First-principles data

We ran r2SCAN on an O atom (bonded to 2 In and 1 Ga; to 2 In and 2 Ga without the defect; 3.47 Å from the defect) at an O vacancy (charge +2; the missing O was bonded to 1 In, 2 Ga and 1 Zn; nearest metals In at 2.3 Å, Zn at 2.4 Å, Ga at 2.6 Å, Ga at 2.7 Å and Ga at 3.1 Å) in amorphous In-Ga-Zn oxide (In:Ga:Zn = 3:2:1) (remark: not checked against measurements; a learned potential made the glass; without the cell's charged background, about 0.2 eV higher per unit of positive charge; with the core hole its sign may differ) and found that its initial-state O 1s binding energy relative to the average for oxygen in the defect-free film is 0.10 eV and its initial-state O 1s core-level binding energy shift relative to the same atom in the defect-free structure is -0.28 eV. When an O atom (bonded to 1 In and 2 Ga; 3.90 Å from the defect) at interstitial H (charge -1; as H on metal; nearest metals Ga at 1.5 Å, In at 2.3 Å, Ga at 3.2 Å, In at 3.3 Å and Ga at 3.3 Å) in indium gallium oxide (amorphous, 1 In per 1 Ga) is calculated with r2SCAN (remark: not checked against measurements; a learned potential made the glass; usually not the lowest form at this charge; without the cell's charged background, about 0.2 eV higher per unit of positive charge; with the core hole its sign may differ), the initial-state O 1s binding energy relative to the average for oxygen in the defect-free film is 0.33 eV and the initial-state O 1s core-level binding energy shift relative to the same atom in the defect-free structure is 0.00 eV. We ran r2SCAN on an O atom (bonded to 1 In and 3 Ga; 3.08 Å from the defect) at an O vacancy (charge 0; the missing O was bonded to 2 In and 1 Ga; nearest metals Ga at 1.5 Å, In at 1.8 Å, In at 2.3 Å, Ga at 3.4 Å and Ga at 3.4 Å) in indium gallium oxide (amorphous, 1 In per 2 Ga) (remark: not checked against measurements; a learned potential made the glass; with the core hole its sign may differ) and found that its initial-state O 1s binding energy relative to the average for oxygen in the defect-free film is 0.38 eV and its initial-state O 1s core-level binding energy shift relative to the same atom in the defect-free structure is 0.13 eV. We ran r2SCAN on an O atom (bonded to 2 Ga and 1 Zn; 3.11 Å from the defect) at an O vacancy with one H 3.9 Å away (charge -1; as H on metal; the missing O was bonded to 1 Ga and 3 Zn; the metals nearest to the vacant site are Ga at 1.6 Å, Zn at 1.6 Å, Ga at 2.0 Å, Ga at 3.2 Å and Ga at 3.3 Å) in amorphous In-Ga-Zn oxide (In:Ga:Zn = 1:3:2) (remark: not checked against measurements; a learned potential made the glass; it may ionize in a larger cell; metals trap two of the electrons, and in HSE06 such forms are almost never as stable as charge +1; without the cell's charged background, about 0.2 eV higher per unit of positive charge; with the core hole its sign may differ) and found that its initial-state O 1s binding energy relative to the average for oxygen in the defect-free film is -0.23 eV and its initial-state O 1s core-level binding energy shift relative to the same atom in the defect-free structure is -0.17 eV. When an O atom (bonded to 5 In; 2.48 Å from the defect) at an O vacancy holding two H (charge +2; as one H on metal and a hydroxyl; the missing O was bonded to 3 In; nearest metals In at 2.2 Å, In at 2.3 Å, In at 2.4 Å, In at 3.2 Å and In at 3.2 Å) in amorphous In2O3 is calculated with r2SCAN (remark: not checked against measurements; a learned potential made the glass; without the cell's charged background, about 0.2 eV higher per unit of positive charge; with the core hole its sign may differ), the initial-state O 1s binding energy relative to the average for oxygen in the defect-free film is 0.45 eV and the initial-state O 1s core-level binding energy shift relative to the same atom in the defect-free structure is 0.53 eV. We ran r2SCAN on an O atom (neighbours Ga at 1.81 Å (which has 4 O), Zn at 2.08 Å (5 O), In at 2.14 Å (5 O); 2.91 Å from the defect) at interstitial H (charge -1; as H on metal; nearest metals Ga at 1.6 Å, Zn at 2.6 Å, Ga at 2.8 Å, Zn at 2.9 Å and In at 3.0 Å) in amorphous In-Ga-Zn oxide (In:Ga:Zn = 1:2:1) (remark: not checked against measurements; a learned potential made the glass; usually not the lowest form at this charge; includes a lasting rearrangement of the glass; without the cell's charged background, about 0.2 eV higher per unit of positive charge; with the core hole its sign may differ) and found that its initial-state O 1s binding energy relative to the average for oxygen in the defect-free film is -0.11 eV and its initial-state O 1s core-level binding energy shift relative to the same atom in the defect-free structure is -0.33 eV. When an O atom (bonded to 1 Ga and 3 Zn; 3.39 Å from the defect) at an O vacancy holding one H (charge +1; as H on metal; the missing O was bonded to 4 Zn; nearest metals Zn at 2.0 Å, Zn at 2.0 Å, Zn at 2.9 Å, Zn at 2.9 Å and Zn at 3.3 Å) in amorphous phase of In-Ga-Zn-O with 1:3:6 cation stoichiometry is calculated with r2SCAN (remark: not checked against measurements; a learned potential made the glass; without the cell's charged background, about 0.2 eV higher per unit of positive charge; with the core hole its sign may differ), the initial-state O 1s binding energy relative to the average for oxygen in the defect-free film is 0.42 eV and the initial-state O 1s core-level binding energy shift relative to the same atom in the defect-free structure is 0.06 eV. When an O atom (bonded to 2 In and 1 Ga; 3.08 Å from the defect) at an O vacancy (charge 0; the missing O was bonded to 2 In and 1 Ga; nearest metals Ga at 1.5 Å, In at 1.9 Å, In at 2.4 Å, In at 3.2 Å and Ga at 3.3 Å) in indium gallium oxide (amorphous, 2 In per 1 Ga) is calculated with r2SCAN (remark: not checked against measurements; a learned potential made the glass; with the core hole its sign may differ), the initial-state O 1s binding energy relative to the average for oxygen in the defect-free film is -0.48 eV and the initial-state O 1s core-level binding energy shift relative to the same atom in the defect-free structure is 0.03 eV. We ran r2SCAN on an O atom (bonded to 2 Ga and 1 Zn; 3.13 Å from the defect) at an O vacancy with one H 2.2 Å away (charge -1; as H on metal; the missing O was bonded to 1 Ga and 3 Zn; the metals nearest to the vacant site are Zn at 1.5 Å, Zn at 1.9 Å, Zn at 2.1 Å, Ga at 2.3 Å and Ga at 3.4 Å) in gallium zinc oxide (amorphous, 1 Ga per 1 Zn) (remark: not checked against measurements; a learned potential made the glass; the structure isn't a minimum in HSE06; metals trap two of the electrons; without the cell's charged background, about 0.2 eV higher per unit of positive charge; with the core hole its sign may differ) and found that its initial-state O 1s binding energy relative to the average for oxygen in the defect-free film is -0.59 eV and its initial-state O 1s core-level binding energy shift relative to the same atom in the defect-free structure is -0.12 eV. We ran r2SCAN on an O atom (bonded to 2 Ga and 1 Zn; 2.94 Å from the defect) at an O vacancy holding one H (charge -1; as H on metal; the missing O was bonded to 3 Ga; nearest metals Ga at 1.8 Å, Ga at 1.8 Å, Ga at 1.9 Å, Zn at 3.6 Å and Ga at 3.6 Å) in gallium zinc oxide (amorphous, 5 Ga per 1 Zn) (remark: not checked against measurements; a learned potential made the glass; metals trap two of the electrons; without the cell's charged background, about 0.2 eV higher per unit of positive charge; with the core hole its sign may differ) and found that its initial-state O 1s binding energy relative to the average for oxygen in the defect-free film is -0.76 eV and its initial-state O 1s core-level binding energy shift relative to the same atom in the defect-free structure is -0.27 eV. When an O atom (of a hydroxyl; neighbours Ga at 1.91 Å (which has 5 O), Ga at 1.95 Å (5 O); H at 0.980 Å; 0.98 Å from the defect) at interstitial H (charge -1; as a hydroxyl; nearest metals Ga at 2.4 Å, Ga at 2.6 Å, Zn at 2.7 Å, Ga at 2.8 Å and In at 3.0 Å) in amorphous phase of In-Ga-Zn-O with 1:4:1 cation stoichiometry is calculated with r2SCAN (remark: not checked against measurements; a learned potential made the glass; it may ionize in a larger cell; metals trap two of the electrons, and in HSE06 such forms are almost never as stable as charge +1; without the cell's charged background, about 0.2 eV higher per unit of positive charge; with the core hole its sign may differ), the initial-state O 1s binding energy relative to the average for oxygen in the defect-free film is 1.01 eV and the initial-state O 1s core-level binding energy shift relative to the same atom in the defect-free structure is 0.67 eV. We ran r2SCAN on an O atom (bonded to 1 In, 1 Ga and 1 Zn; 2.11 Å from the defect) at interstitial H (charge +1; as a hydroxyl; nearest metals Ga at 2.5 Å, In at 2.5 Å, Ga at 2.8 Å, Zn at 2.9 Å and In at 2.9 Å) in amorphous phase of In-Ga-Zn-O with 2:1:3 cation stoichiometry (remark: not checked against measurements; a learned potential made the glass; without the cell's charged background, about 0.2 eV higher per unit of positive charge; with the core hole its sign may differ) and found that its initial-state O 1s binding energy relative to the average for oxygen in the defect-free film is 0.29 eV and its initial-state O 1s core-level binding energy shift relative to the same atom in the defect-free structure is 0.29 eV. When an O atom (bonded to 1 In, 1 Ga and 1 Zn; to 1 In, 1 Ga and 2 Zn without the defect; 2.04 Å from the defect) at interstitial H (charge -1; as a hydroxyl; nearest metals Zn at 2.3 Å, In at 2.5 Å, Ga at 2.8 Å, In at 3.0 Å and Zn at 3.2 Å) in amorphous phase of In-Ga-Zn-O with 5:1:6 cation stoichiometry is calculated with r2SCAN (remark: not checked against measurements; a learned potential made the glass; it may ionize in a larger cell; metals trap two of the electrons, and in HSE06 such forms are almost never as stable as charge +1; includes a lasting rearrangement of the glass; without the cell's charged background, about 0.2 eV higher per unit of positive charge; with the core hole its sign may differ), the initial-state O 1s binding energy relative to the average for oxygen in the defect-free film is -0.06 eV and the initial-state O 1s core-level binding energy shift relative to the same atom in the defect-free structure is -0.21 eV. When an O atom (bonded to 1 In and 2 Ga; 3.30 Å from the defect) at interstitial H (charge -1; as H on metal; nearest metals In at 1.7 Å, Ga at 2.3 Å, Ga at 2.7 Å, Ga at 2.9 Å and Ga at 3.0 Å) in indium gallium oxide (amorphous, 1 In per 5 Ga) is calculated with r2SCAN (remark: not checked against measurements; a learned potential made the glass; usually not the lowest form at this charge; includes a lasting rearrangement of the glass; without the cell's charged background, about 0.2 eV higher per unit of positive charge; with the core hole its sign may differ), the initial-state O 1s binding energy relative to the average for oxygen in the defect-free film is 0.40 eV and the initial-state O 1s core-level binding energy shift relative to the same atom in the defect-free structure is 0.03 eV. When an O atom (bonded to 4 In; 3.44 Å from the defect) at an O vacancy holding one H (charge +1; as H on metal; the missing O was bonded to 3 In; nearest metals In at 2.2 Å, In at 2.5 Å, In at 2.6 Å, In at 2.8 Å and Ga at 3.0 Å) in indium gallium oxide (amorphous, 3 In per 1 Ga) is calculated with r2SCAN (remark: not checked against measurements; a learned potential made the glass; without the cell's charged background, about 0.2 eV higher per unit of positive charge; with the core hole its sign may differ), the initial-state O 1s binding energy relative to the average for oxygen in the defect-free film is 0.37 eV and the initial-state O 1s core-level binding energy shift relative to the same atom in the defect-free structure is 0.10 eV. We ran r2SCAN on an O atom (bonded to 4 In; 3.13 Å from the defect) at an O vacancy (charge +2; the missing O was bonded to 1 In and 2 Ga; nearest metals Ga at 1.7 Å, Ga at 2.2 Å, In at 2.3 Å, Zn at 3.1 Å and In at 3.3 Å) in amorphous phase of In-Ga-Zn-O with 2:1:1 cation stoichiometry (remark: not checked against measurements; a learned potential made the glass; includes a lasting rearrangement of the glass; without the cell's charged background, about 0.2 eV higher per unit of positive charge; with the core hole its sign may differ) and found that its initial-state O 1s binding energy relative to the average for oxygen in the defect-free film is -0.05 eV and its initial-state O 1s core-level binding energy shift relative to the same atom in the defect-free structure is 0.14 eV. We ran r2SCAN on an O atom (bonded to 3 In and 1 Zn; 3.51 Å from the defect) at interstitial H (charge -1; as a hydroxyl; nearest metals Zn at 2.3 Å, In at 2.5 Å, Zn at 2.5 Å, Zn at 2.7 Å and In at 3.0 Å) in indium zinc oxide (amorphous, 1 In per 1 Zn) (remark: not checked against measurements; a learned potential made the glass; it may ionize in a larger cell; metals trap two of the electrons, and in HSE06 such forms are almost never as stable as charge +1; includes a lasting rearrangement of the glass; without the cell's charged background, about 0.2 eV higher per unit of positive charge; with the core hole its sign may differ) and found that its initial-state O 1s binding energy relative to the average for oxygen in the defect-free film is -0.20 eV and its initial-state O 1s core-level binding energy shift relative to the same atom in the defect-free structure is -0.04 eV. We ran r2SCAN on an O atom (bonded to 3 In and 1 Zn; 2.87 Å from the defect) at an O vacancy (charge 0; the missing O was bonded to 2 Ga and 1 Zn; nearest metals Ga at 1.3 Å, Zn at 1.9 Å, Ga at 2.7 Å, Zn at 2.8 Å and In at 3.4 Å) in amorphous phase of In-Ga-Zn-O with 2:1:2 cation stoichiometry (remark: not checked against measurements; a learned potential made the glass; includes a lasting rearrangement of the glass; with the core hole its sign may differ) and found that its initial-state O 1s binding energy relative to the average for oxygen in the defect-free film is -0.08 eV and its initial-state O 1s core-level binding energy shift relative to the same atom in the defect-free structure is 0.07 eV. We ran r2SCAN on an O atom (bonded to 3 Ga; 2.62 Å from the defect) at an O vacancy holding two H (charge 0; as two H on metals; the missing O was bonded to 3 Ga; nearest metals Ga at 1.7 Å, Ga at 2.1 Å, Ga at 2.9 Å, Ga at 3.2 Å and Ga at 3.5 Å) in amorphous Ga2O3 (remark: not checked against measurements; a learned potential made the glass; with the core hole its sign may differ) and found that its initial-state O 1s binding energy relative to the average for oxygen in the defect-free film is 0.18 eV and its initial-state O 1s core-level binding energy shift relative to the same atom in the defect-free structure is 0.39 eV. When an O atom (neighbours Ga at 1.94 Å (which has 3 O), Zn at 1.95 Å (4 O), In at 2.04 Å (5 O); 2.61 Å from the defect) at an O vacancy with one H 2.1 Å away (charge -1; as H on metal; the missing O was bonded to 2 Ga and 1 Zn; the metals nearest to the vacant site are Ga at 1.4 Å, Ga at 1.4 Å, Zn at 1.9 Å, Ga at 3.8 Å and In at 3.8 Å) in low-density amorphous InGaZnO4 (5.24 g/cm³) is calculated with r2SCAN (remark: not checked against measurements; a learned potential made the glass; metals trap two of the electrons, and in HSE06 such forms are almost never as stable as charge +1; without the cell's charged background, about 0.2 eV higher per unit of positive charge; with the core hole its sign may differ), the initial-state O 1s binding energy relative to the average for oxygen in the defect-free film is -0.27 eV and the initial-state O 1s core-level binding energy shift relative to the same atom in the defect-free structure is -0.27 eV. When an O atom (bonded to 2 In, 1 Ga and 1 Zn; to 2 In and 1 Ga without the defect; 3.87 Å from the defect) at interstitial H (charge +1; as a hydroxyl; nearest metals Zn at 2.3 Å, In at 2.6 Å, In at 2.6 Å, In at 2.6 Å and In at 3.0 Å) in amorphous phase of In-Ga-Zn-O with 3:1:1 cation stoichiometry is calculated with r2SCAN (remark: not checked against measurements; a learned potential made the glass; the structure isn't a minimum in HSE06; includes a lasting rearrangement of the glass; without the cell's charged background, about 0.2 eV higher per unit of positive charge; with the core hole its sign may differ), the initial-state O 1s binding energy relative to the average for oxygen in the defect-free film is -0.02 eV and the initial-state O 1s core-level binding energy shift relative to the same atom in the defect-free structure is 0.32 eV. When an O atom (bonded to 2 Ga; 3.45 Å from the defect) at an O vacancy with one H 3.9 Å away (charge -1; as H on metal; the missing O was bonded to 1 In, 2 Ga and 1 Zn; the metals nearest to the vacant site are Zn at 1.5 Å, Ga at 1.8 Å, Ga at 2.1 Å, Zn at 2.6 Å and In at 3.6 Å) in amorphous phase of In-Ga-Zn-O with 2:3:1 cation stoichiometry is calculated with r2SCAN (remark: not checked against measurements; a learned potential made the glass; metals trap two of the electrons, and in HSE06 such forms are almost never as stable as charge +1; without the cell's charged background, about 0.2 eV higher per unit of positive charge; with the core hole its sign may differ), the initial-state O 1s binding energy relative to the average for oxygen in the defect-free film is -0.59 eV and the initial-state O 1s core-level binding energy shift relative to the same atom in the defect-free structure is 0.13 eV. We ran r2SCAN on an O atom (bonded to 2 In and 1 Zn; 3.44 Å from the defect) at interstitial H (charge -1; as a hydroxyl; nearest metals Zn at 2.2 Å, In at 2.4 Å, In at 2.5 Å, In at 2.7 Å and In at 3.1 Å) in indium zinc oxide (amorphous, 5 In per 1 Zn) (remark: not checked against measurements; a learned potential made the glass; the structure isn't a minimum in HSE06; it may ionize in a larger cell; metals trap two of the electrons, and in HSE06 such forms are almost never as stable as charge +1; includes a lasting rearrangement of the glass; without the cell's charged background, about 0.2 eV higher per unit of positive charge; with the core hole its sign may differ) and found that its initial-state O 1s binding energy relative to the average for oxygen in the defect-free film is -0.44 eV and its initial-state O 1s core-level binding energy shift relative to the same atom in the defect-free structure is 0.28 eV. When an O atom (bonded to 1 Ga and 3 Zn; 3.64 Å from the defect) at interstitial H (charge -1; as a hydroxyl; nearest metals Zn at 2.3 Å, In at 2.6 Å, Ga at 2.8 Å, In at 2.9 Å and Zn at 3.0 Å) in amorphous phase of In-Ga-Zn-O with 5:1:3 cation stoichiometry is calculated with r2SCAN (remark: not checked against measurements; a learned potential made the glass; it may ionize in a larger cell; metals trap two of the electrons, and in HSE06 such forms are almost never as stable as charge +1; without the cell's charged background, about 0.2 eV higher per unit of positive charge; with the core hole its sign may differ), the initial-state O 1s binding energy relative to the average for oxygen in the defect-free film is 0.07 eV and the initial-state O 1s core-level binding energy shift relative to the same atom in the defect-free structure is 0.06 eV. When an O atom (bonded to 2 In and 2 Zn; to 3 In and 2 Zn without the defect; 3.37 Å from the defect) at an O vacancy with two H 4.3 Å away (charge 0; as two H on metals; the missing O was bonded to 4 In; the metals nearest to the vacant site are In at 2.2 Å, In at 2.7 Å, In at 2.7 Å, In at 2.9 Å and Zn at 3.0 Å) in indium zinc oxide (amorphous, 1 In per 2 Zn) is calculated with r2SCAN (remark: not checked against measurements; a learned potential made the glass; includes a lasting rearrangement of the glass; with the core hole its sign may differ), the initial-state O 1s binding energy relative to the average for oxygen in the defect-free film is 0.03 eV and the initial-state O 1s core-level binding energy shift relative to the same atom in the defect-free structure is -0.22 eV. When an O atom (bonded to 1 Ga and 3 Zn; 3.13 Å from the defect) at an O vacancy holding two H (charge +2; as one H on metal and a hydroxyl; the missing O was bonded to 1 Ga and 3 Zn; nearest metals Ga at 1.7 Å, Zn at 2.1 Å, Zn at 2.3 Å, Zn at 2.9 Å and Ga at 3.4 Å) in gallium zinc oxide (amorphous, 1 Ga per 2 Zn) is calculated with r2SCAN (remark: not checked against measurements; a learned potential made the glass; without the cell's charged background, about 0.2 eV higher per unit of positive charge; with the core hole its sign may differ), the initial-state O 1s binding energy relative to the average for oxygen in the defect-free film is 0.51 eV and the initial-state O 1s core-level binding energy shift relative to the same atom in the defect-free structure is 0.11 eV. When an O atom (bonded to 1 In, 1 Ga and 2 Zn; 3.25 Å from the defect) at an O vacancy (charge 0; the missing O was bonded to 2 In and 2 Zn; nearest metals Zn at 1.6 Å, In at 1.9 Å, In at 2.4 Å, Zn at 2.6 Å and Ga at 3.3 Å) in amorphous phase of In-Ga-Zn-O with 1:1:2 cation stoichiometry is calculated with r2SCAN (remark: not checked against measurements; a learned potential made the glass; with the core hole its sign may differ), the initial-state O 1s binding energy relative to the average for oxygen in the defect-free film is 0.04 eV and the initial-state O 1s core-level binding energy shift relative to the same atom in the defect-free structure is -0.14 eV. We ran r2SCAN on an O atom (bonded to 4 In; 3.62 Å from the defect) at an O vacancy (charge 0; the missing O was bonded to 4 In; nearest metals In at 2.0 Å, In at 2.1 Å, In at 2.5 Å, In at 2.7 Å and Ga at 3.4 Å) in amorphous phase of In-Ga-Zn-O with 4:1:1 cation stoichiometry (remark: not checked against measurements; a learned potential made the glass; with the core hole its sign may differ) and found that its initial-state O 1s binding energy relative to the average for oxygen in the defect-free film is -0.30 eV and its initial-state O 1s core-level binding energy shift relative to the same atom in the defect-free structure is -0.30 eV. We ran r2SCAN on an O atom (bonded to 4 Zn; 2.85 Å from the defect) at an O vacancy holding one H (charge +1; as H on metal; the missing O was bonded to 1 Ga and 3 Zn; nearest metals Zn at 1.9 Å, Ga at 2.0 Å, Zn at 2.0 Å, Zn at 2.4 Å and Zn at 3.1 Å) in gallium zinc oxide (amorphous, 1 Ga per 5 Zn) (remark: not checked against measurements; a learned potential made the glass; without the cell's charged background, about 0.2 eV higher per unit of positive charge; with the core hole its sign may differ) and found that its initial-state O 1s binding energy relative to the average for oxygen in the defect-free film is -0.05 eV and its initial-state O 1s core-level binding energy shift relative to the same atom in the defect-free structure is -0.16 eV. We ran r2SCAN on an O atom (neighbours In at 2.07 Å (which has 5 O), In at 2.13 Å (5 O), In at 2.17 Å (5 O), In at 2.42 Å (6 O); 3.99 Å from the defect) at an O vacancy (charge +2; the missing O was bonded to 2 In and 1 Zn; nearest metals Zn at 1.5 Å, In at 2.1 Å, Zn at 2.7 Å, In at 2.9 Å and Zn at 3.1 Å) in indium zinc oxide (amorphous, 2 In per 1 Zn) (remark: not checked against measurements; a learned potential made the glass; without the cell's charged background, about 0.2 eV higher per unit of positive charge; with the core hole its sign may differ) and found that its initial-state O 1s binding energy relative to the average for oxygen in the defect-free film is -0.18 eV and its initial-state O 1s core-level binding energy shift relative to the same atom in the defect-free structure is -0.41 eV. When an O atom (bonded to 1 Ga and 2 Zn; 3.39 Å from the defect) at an O vacancy (charge +2; the missing O was bonded to 2 Ga and 1 Zn; nearest metals Ga at 1.9 Å, Ga at 2.0 Å, Zn at 2.0 Å, Zn at 3.2 Å and Ga at 3.3 Å) in gallium zinc oxide (amorphous, 2 Ga per 1 Zn) is calculated with r2SCAN (remark: not checked against measurements; a learned potential made the glass; includes a lasting rearrangement of the glass; without the cell's charged background, about 0.2 eV higher per unit of positive charge; with the core hole its sign may differ), the initial-state O 1s binding energy relative to the average for oxygen in the defect-free film is -0.77 eV and the initial-state O 1s core-level binding energy shift relative to the same atom in the defect-free structure is -0.26 eV.